{"compound": "SnMoO2", "space_group": "P2/c", "method": "r2SCAN+U", "2p orbital population per O atom (occupied states)": 5.0, "oxygen 2p band centre (filled states only, Fermi level at zero) [eV]": -4.92}